First-principles data

formula; system; functional; remark; result
germanium dangling bond with two Si back-bonds and one Ge back-bond near the SiO2/Si0.5Ge0.5(001) interface, Si0.5Ge0.5 relaxed; 0.5 Å into the Si0.5Ge0.5 from interface 2, total charge 0, reaction: Ge-H → bare Ge + H in a nearby bond; r²SCAN + transition-state theory with a kT/h prefactor; "one path at one site in one model; more than one step, with one saddle converged; the same calculation in HSE06 missed its lab check"; "log10(k_f/s⁻¹) with zero-point energy correction at 125 °C -14.1; log10(k_f/s⁻¹) with zero-point energy correction at 400 °C -2.8"
SiO2 on strained Si0.75Ge0.25(001), lattice-matched in-plane to Si; Si dangling bond (backed by two Si and one Ge, a model of the Pb1 centre) near the interface, 1.0 Å into the Si0.75Ge0.25 from interface 1, total charge 0, reaction: Si-H + NH3 → Si-NH2 + H2; RPBE + transition-state theory with a kT/h prefactor; "one path at one site in one model; the bonds that change differ from those named; an end point may not be fully relaxed; not checked against measurements"; "log10(k_f/s⁻¹) with zero-point energy correction at 125 °C -11.3; log10(k_f/s⁻¹) with zero-point energy correction at 400 °C -1.2; decadic logarithm of the ZPVE-corrected rate constant of the reverse reaction in s⁻¹ at 125 °C -10.0; decadic logarithm of the ZPVE-corrected rate constant of the reverse reaction in s⁻¹ at 400 °C -0.4"
interface between SiO2 and Si(001) in model 3; Si dangling bond (backed by three Si, a model of the Pb1 centre) near the interface, 1.0 Å into the Si from interface 1, total charge -1, reaction: Si-H → H in one of that atom's back bonds; HISS + transition-state theory with a kT/h prefactor; "one path at one site in one model; a carrier stays in the bands, so the reacting atoms have another charge; the same calculation in HSE06 missed its lab check"; "log10(k_f/s⁻¹) with zero-point energy correction at 125 °C -13.6; log10(k_f/s⁻¹) with zero-point energy correction at 400 °C -2.5"
an O vacancy near the interface of HfSiO4 on Si(001); 2.7 Å into the amorphous HfSiO4 from interface 1, the upper (001) face of Si against HfSiO4, total charge 0, reaction: the O vacancy + H2 → 2 H on its cations; r²SCAN+rVV10 + transition-state theory with a kT/h prefactor; "one path at one site in one model; not checked against measurements"; "log10(k_f/s⁻¹) with zero-point energy correction at 125 °C 5.5; log10(k_f/s⁻¹) with zero-point energy correction at 400 °C 8.8"
a Si dangling bond (backed by two Si and one O) near the interface of HfO2 on Si(001); 0.4 Å into the Si from interface 1, the upper (001) face of Si against HfO2, total charge 0, reaction: Si-H + HF → Si-F + H2; HSE06 + transition-state theory with a kT/h prefactor; "one path at one site in one model; not checked against measurements"; "log10(k_f/s⁻¹) with zero-point energy correction at 125 °C 4.4; log10(k_f/s⁻¹) with zero-point energy correction at 400 °C 8.1; decadic logarithm of the ZPVE-corrected rate constant of the reverse reaction in s⁻¹ at 125 °C -9.7; decadic logarithm of the ZPVE-corrected rate constant of the reverse reaction in s⁻¹ at 400 °C -0.2"
near-interface Ge dangling bond (back bonds: 2 Ge, 1 O) in GeO2 on Ge(001); 0.9 Å into the Ge from interface 1, total charge 0, reaction: Ge• + NH3 → Ge-NH2 + H; r²SCAN + transition-state theory with a kT/h prefactor; "one path at one site in one model; the bonds that change differ from those named; the released atom ends up bonded, not free; not checked against measurements"; "log10(k_f/s⁻¹) with zero-point energy correction at 125 °C -4.8; log10(k_f/s⁻¹) with zero-point energy correction at 400 °C 2.7"
unsaturated bond on a Si atom bonded to three C atoms, close to the interface of SiO2 on the polar faces of 4H-SiC, model 3; 0.6 Å into the 4H-SiC from interface 1, the Si face, (0001), of 4H-SiC against SiO2, total charge 0, reaction: Si• + HF → Si-F + H; r²SCAN+rVV10 + transition-state theory with a kT/h prefactor; "one path at one site in one model; the released atom ends up bonded, not free; not checked against measurements"; "log10(k_f/s⁻¹) with zero-point energy correction at 125 °C 2.2; log10(k_f/s⁻¹) with zero-point energy correction at 400 °C 6.8; decadic logarithm of the ZPVE-corrected rate constant of the reverse reaction in s⁻¹ at 125 °C -32.5; decadic logarithm of the ZPVE-corrected rate constant of the reverse reaction in s⁻¹ at 400 °C -13.7"